Calculated properties

| Compound | Space group | Case | Theory | Remark | Surface energy γ [J/m²] |
|---|---|---|---|---|---|
| CoNiAs(131) surface | Amm2 | - | DFT-r2SCAN | - | 1.07 |
| MnIrPt(100) surface | P4mm | - | DFT-r2SCAN | - | 2.42 |
| half-Heusler LiMnAs(111) surface | - | - | r²SCAN+rVV10 | may be polar | 0.81 |
| Sr2CaSi2O7(101) surface | P-42_1m | - | DFT-r2SCAN | - | 0.96 |
| MnSc2S4(110) surface | Imma | - | DFT-r2SCAN | - | 0.48 |
| ordered Hg0.5Cd0.5Ge0.5Si0.5P2(110) surface | I-4 | - | r²SCAN+rVV10 | - | 0.86 |
| ZnBe3O4(110) surface | I-42m | - | DFT-r2SCAN | - | 1.36 |
| ZrTi3CrMn3Fe4(10-11) surface | R3m | - | DFT-r2SCAN | - | 2.23 |
| La2MnAlSi2(10-13) surface | P-3m1 | - | DFT-r2SCAN | - | 1.08 |
| FeRhAl2(014) surface | Pmmn | - | DFT-r2SCAN | - | 1.85 |
| CaYH4(100) surface | P4/mmm | - | DFT-r2SCAN | - | 0.77 |
| Li5InO4(011) surface | Pmmn | - | DFT-r2SCAN | - | 0.65 |
| CrRu6Ga4Al(010) surface | Immm | - | DFT-r2SCAN | - | 1.90 |
| NbV5Au2(101) surface | P-4m2 | - | DFT-r2SCAN | - | 2.42 |
| TaNb8Ge(10-11) surface | R-3m | - | DFT-r2SCAN | - | 2.42 |
| HfTi10MnB24(043) surface | Cmmm | - | DFT-r2SCAN | - | 3.07 |
| Co3Ni4B3(10-10) surface | P6_3mc | - | DFT-r2SCAN | - | 2.37 |
| Co2NiIr3(11-20) surface | P-62m | - | DFT-r2SCAN | - | 2.43 |
| TiVCrC(112) surface | P4/nmm | - | DFT-r2SCAN | - | 2.63 |
| BaZnGe(0001) surface | P6_3/mmc | - | DFT-r2SCAN | - | 0.81 |
| Cu2Fe3CrO8 | P2221 | (112) surface | DFT-r2SCAN | may be polar | 1.35 |
| InNbS2(0001) surface | P-6m2 | - | DFT-r2SCAN | - | 0.10 |
| LaCd2 | P6/mmm | (0001) surface | DFT-r2SCAN | - | 0.87 |
| Sc2Ir5SnB2(201) surface | P4/mbm | - | DFT-r2SCAN | - | 1.96 |
| K5Ti6Te12(001) surface | C2/m | - | r²SCAN+rVV10 | - | 0.35 |
| VCrMn4Co6B6(10-2) surface | Pm | - | DFT-r2SCAN | - | 3.15 |
| FrPtTlSb2(100) surface | Cmcm | - | DFT-r2SCAN | - | 0.15 |
| B8O3S6 | C2 | (001) surface | r²SCAN+rVV10 | - | 0.11 |
| Cu2MgIn2S5(010) surface | Cm | - | DFT-r2SCAN | - | 0.58 |
| MoNi | P4/nmm | (101) surface, no spin | DFT-r2SCAN | - | 2.76 |
| Fe3Ni24Ge5(100) surface | Pm-3m | - | DFT-r2SCAN | - | 2.28 |
| CuAlSi2N4(102) surface | I-4 | - | DFT-r2SCAN | may be polar | 2.47 |